First-principles data

At the r2SCAN meta-GGA level, SrSi (Cmcm) shows a PDOS(E_F) of strontium 4d orbitals per eV per atom of Sr of 0.50 and a PDOS(E_F) of silicon 3p orbitals per eV per atom of Si of 0.22.

At the r2SCAN meta-GGA level, MnCu5Sn2 (P4/mmm) shows an elastic stiffness constant C11 of 167 GPa, an elastic stiffness constant C12 of 60.5 GPa, an elastic stiffness constant C13 of 114 GPa, an elastic stiffness constant C33 of 123 GPa, an elastic stiffness constant C44 of 52.8 GPa and an elastic stiffness constant C66 of 28.4 GPa.

According to r2SCAN meta-GGA, KAg(SO4)2 (P-1) has a K 3p orbital occupancy per atom of 6.0, a K 3p-band center vs. VBM (occupied states) of -10.69 eV, an Ag 4d orbital occupancy per atom of 9.2, an Ag 4d-band center vs. VBM (occupied states) of -3.44 eV, a S 3p orbital occupancy per atom of 1.2 and a S 3p-band center vs. VBM (occupied states) of -5.92 eV.

According to r2SCAN meta-GGA, Sc5Mg2Pd2Pt (P4/mbm) has a spectral width of the indefinite-permittivity range of 0.00 eV and a mean imaginary part of the interband dielectric function from 800 to 2500 nm of 40.

At the r2SCAN meta-GGA level, YNi6Pt6 (Immm) shows an abs(m_spin) on Pt (SOC) of 0.22 μ_B and a total spin magnetization with SOC of 6.11 μB per formula unit.

According to r2SCAN meta-GGA, Rb2NbF6 (P-3m1) has a modulus of the niobium nuclear quadrupole coupling e²Qq/h of 71.4 MHz, a highest Nb NQR frequency of 11.9 MHz, a V_zz at the F nucleus of 4.52 ×10²¹ V/m² and an EFG asymmetry parameter η at the F site of 0.76.

According to r2SCAN meta-GGA, LiSr2Ge3 (Pnnm) has a V_zz at the Li nucleus of -0.03 ×10²¹ V/m².

According to r2SCAN meta-GGA, PtGa2Al6 (Immm) has a Pt 5d orbital occupancy per atom of 9.0, a centre of gravity of the occupied Pt 5d states with respect to the Fermi energy of -5.11 eV, a Ga 4s orbital occupancy per atom of 1.0, a centre of gravity of the occupied Ga 4s states with respect to the Fermi energy of -7.67 eV, a Ga 4p orbital occupancy per atom of 2.7 and a centre of gravity of the occupied Ga 4p states with respect to the Fermi energy of -3.96 eV.

At the r2SCAN meta-GGA level, Pd5Sn2 (Cccm) shows a first-neighbor distance r(Pd–Sn) of 2.66 angstrom.

At the r2SCAN meta-GGA level, ScTaP (Pnma) shows an intensity reflection coefficient at 450 nm of 46 %, an intensity reflection coefficient at 550 nm of 49 %, an intensity reflection coefficient at 633 nm of 54 % and an intensity reflection coefficient at 650 nm of 54 %.

At the r2SCAN meta-GGA level, PuPd6Au (P4/mmm) shows a PDOS(E_F) of plutonium 6d orbitals per eV per atom of Pu of 0.26, a PDOS(E_F) of plutonium 5f orbitals per eV per atom of Pu of 0.35, a PDOS(E_F) of palladium 4d orbitals per eV per atom of Pd of 0.23 and a PDOS(E_F) of gold 5d orbitals per eV per atom of Au of 0.14.

According to HSE06 hybrid DFT, Pb2MnI6 (P-31m) has a computed min. direct gap of 3.24 eV and a computed E_g^SOC of 2.54 eV.

According to r²SCAN+U, FeTiTaO6 (P4_2nm) has an electron effective mass of 6.10 m₀.

At the r2SCAN meta-GGA level, ScHfZr2 (R3m) shows an imaginary part of the interband dielectric function at 0.5 eV of 75, an imaginary part of the interband dielectric function at 0.75 eV of 55, an imaginary part of the interband dielectric function at 1 eV of 44, an imaginary part of the interband dielectric function at 1.25 eV of 33, an imaginary part of the interband dielectric function at 1.5 eV of 24 and an imaginary part of the interband dielectric function at 2 eV of 20.

According to r²SCAN+rVV10, C12H8Cl2N2O2Os (Pc) has a DOS effective mass m_d* of the conduction band of 8.8 m₀, a CB effective density of states at 300 K of 6.6e+20 cm^-3, an energy distance from the lowest conduction band to the next of 0.00 eV, a m_h of 11 m₀, a hole DOS effective mass of 9.4 m₀ and a VB effective density of states at 300 K of 7.2e+20 cm^-3.

At the r²SCAN+U+rVV10 level, Na6TiI8 (R-3m) shows a computed min. direct gap of 2.37 eV and a computed E_g^SOC of 2.26 eV.